When monoclinic Ge2 Si2 Ti3 Zr1 (Pm) (under 8 GPa) is calculated with CHGNet 0.3.0 (machine-learned potential), the V/N is 15.4 A^3/atom.
When D023 HfAl3 (I4/mmm) (+2.25% biaxial strain in the (100) plane) is calculated with DFT-r2SCAN (remark: doubtful), the E_strain is 12.53 meV per atom.
When TiAl (P3m1) is calculated with TPSS, the electronic density of states near the Fermi level (within about 0.2 eV) is 0.877 states/eV per atom.
When rhombohedral Hg1 Se1 Te1 Zn1 (R3m) is calculated with Stillinger-Weber (force field), the K0 is 55 GPa.
When orthorhombic ordered AlP0.75As0.25 (Amm2) is calculated with DFT-r2SCAN, the calculated Eg is 1.66 eV.
We ran PET-OMat-S (machine-learned potential) on monoclinic Au2 Cu1 Sn3 (Cm) (ε_biax = -3% in the (010) plane) and found that its V/N is 21.9 A^3/atom.
We ran DFT-r2SCAN on Ruddlesden-Popper Sr2ZrO4 (I4/mmm) (ε_biax = -4.5% in the (001) plane) and found that its hole eff. mass (directional harmonic avg.) is 1.421 m_0, its E_strain is 62.53 meV per atom and its mean biaxial stress (tension positive) is -15.63 GPa.
We ran DFT-r2SCAN on rhombohedral AgAlO2 (silver aluminate) (R3m) (under 4.5 GPa) and found that its calculated smallest valence-to-conduction band gap at the same k-point is 2.168 eV.